First-principles data

At the ωB97X-D3(BJ) level, gaseous MnI2⁻ (quintet, anion of: manganese diiodide) shows a Mn-I distance (center to ligand) of 2.543 Å and a I-Mn-I angle of 180 degrees.